Formula	System	Functional	Remark	Electric quadrupole coupling constant C_Q of the O-17 nucleus [MHz]	Asymmetry ηQ of the quadrupole coupling tensor
InGaZnO₄ in the amorphous state	O atom (bonded to 1 In, 1 Ga and 2 Zn; 2.81 Å from the defect) at an O vacancy holding one H (charge -1; as H on metal; the missing O was bonded to 1 In and 3 Zn; nearest metals In at 1.4 Å, Zn at 2.2 Å, Zn at 2.4 Å, Zn at 3.0 Å and In at 3.2 Å)	r²SCAN	such values missed their lab check; a learned potential made the glass; metals trap two of the electrons, and in HSE06 such forms are almost never as stable as charge +1; includes a lasting rearrangement of the glass	-3.19	0.42